DFT results

W₂MoTe₂Se₄ (space group P6̄m2) by r2SCAN+rVV10 => principal EFG component V_zz at the W site -19.3 ×10²¹ V/m², W-site field-gradient asymmetry parameter 0.00, principal EFG component V_zz at the Mo site -3.42 ×10²¹ V/m², Mo-site field-gradient asymmetry parameter 0.00, abs(C_Q) for Mo 1.82 MHz, highest Mo NQR frequency 0.545 MHz
La₂RhGe₃ (space group P6/mmm) by DFT-r2SCAN => incompressibility 88 GPa
BaCaCrF₇ (space group P2₁/c) by r2SCAN+U => volume per atom 14.2 Å³ per atom
YPtCuAl2 (space group I4mm) by DFT-r2SCAN => ρλ along the worst axis 16.6 ×10⁻¹⁶ Ω m²
C₁₂H₁₅F₃N₄O₂Sn (space group P1̄) by DFT-HSE06 => calculated smallest direct gap 5.29 eV, calculated band gap with SOC 5.29 eV, calculated direct gap E_g,dir with spin-orbit coupling included 5.29 eV
Cr₃O₅(OH) (space group Cm) by DFT-HSE06 => size of the largest magnetic moment inside any chromium atomic sphere 2.16 Bohr magnetons, size of the largest magnetic moment inside any oxygen atomic sphere 0.27 Bohr magnetons
SrCuNb₂O₆F (space group I4̄m2) by DFT-r2SCAN => density-of-states mass of conduction electrons 1.5 m_0, electron effective density of states (Nc) at 300 K 4.6e+19 per cm³, energy separation between the two lowest conduction bands 0.01 eV, m_h 8.3 m_0, hole DOS mass m_dh 12 m_0, valence band effective density of states N_v at 300 K 1.1e+21 per cm³
Pb2(C2O4)Br2 (space group C2/m) by r2SCAN+rVV10 => hole mass along the b-axis 0.65 m_0, hole mass 3° off the a-axis 1.1 m_0, valence-band hole effective mass at an angle of 3° to the reciprocal axis c* 4.3 m_0
SiSe2 (space group P21/c) by r2SCAN+rVV10 => effective electron mass along a* 0.48 m_0, electron effective mass along [010] 0.78 m_0, electron mass parallel to the c-axis 0.81 m_0
FrVTeO6 (space group Imma) by r2SCAN shifted to the HSE06 gap => n (E ∥ a, λ = 589 nm) 2.81, refractive index n along [010] at λ = 589 nm 2.36, RI at 589 nm (along c) 2.46
Sr₃Au₄Zn₂Al₂ (space group P3̄m1) by DFT-r2SCAN => ρλ along the worst axis 27.1 ×10⁻¹⁶ Ω m²
Ta4W3Rh (space group Pmmm) by DFT-r2SCAN => plasma frequency ω_p 5.03 eV, Fermi velocity v_F (rms) 5.19 ×10⁵ m/s, ρλ 11.2 ×10⁻¹⁶ Ω m², plasma frequency along the direction where it is lowest 4.81 eV, maximum Drude plasma frequency 5.40 eV, ρλ along the most favorable axis 9.75 ×10⁻¹⁶ Ω m²
Cs₂ThBr₄F₂ (space group C2/m) by r2SCAN+rVV10 => per-atom electron population of the occupied Br(4p) states 5.5, occupied Br 4p band centre relative to the VBM -0.97 eV, per-atom electron population of the occupied F(2p) states 5.4, occupied F 2p band centre relative to the VBM -3.47 eV
ScTi₄Co₅ (space group P4/mmm) by DFT-r2SCAN => principal EFG component V_zz at the Sc site -1.67 ×10²¹ V/m², Sc-site field-gradient asymmetry parameter 0.00, abs(C_Q) for Sc 8.88 MHz, highest Sc NQR frequency 1.90 MHz
Mg₃ZnO₄ (space group Pm3̄m) by DFT-r2SCAN => average Mg Bader charge 1.75 e, average Zn Bader charge 1.30 e, average O Bader charge -1.64 e
Ag2Mn3S6 (space group C2/m) by DFT-r2SCAN => C11 81.5 GPa, C12 36.9 GPa, C13 32.8 GPa, C22 121 GPa, C23 38.7 GPa, C33 82.9 GPa
Sr₃GaIrO₇ (space group Cm) by DFT-r2SCAN => incompressibility 125 GPa
Cs5H3At2 (space group C2/m) by DFT-HSE06 => calculated smallest direct gap 3.78 eV, calculated band gap with SOC 3.64 eV, calculated direct gap E_g,dir with spin-orbit coupling included 3.75 eV
K₂LiGeBr₅ (space group Cmc2₁) by r2SCAN+rVV10 => volume per atom 29.4 Å³ per atom
MgFe₂Pt₉ (space group P4/mmm) by DFT-r2SCAN => magnitude of the Fe spin magnetic moment with spin-orbit coupling 3.57 Bohr magnetons
La₂CdCoO₆ (space group R3̄) by r2SCAN+U => Co–O nearest-neighbor distance 1.89 angstrom, Cd–O nearest-neighbor distance 2.23 angstrom, La–O nearest-neighbor distance 2.39 angstrom
Ni₂In₂Ga (space group Immm) by DFT-r2SCAN => reflectivity at 450 nm 47 %, reflectivity at 550 nm 50 %, reflectivity at 633 nm 53 %, reflectivity at 650 nm 54 %
Ni₇Ga₂Ge₂ (space group P6̄m2) by DFT-r2SCAN => per-atom electron population of the occupied Ge(4s) states 1.5, band center ε_4s − E_F of occupied Ge states -9.73 eV, per-atom electron population of the occupied Ge(4p) states 3.0, band center ε_4p − E_F of occupied Ge states -4.58 eV
KGaTe₃ (space group P1) by r2SCAN + SOC => SOC-induced valence-band spin splitting 83 meV, conduction-band spin splitting 110 meV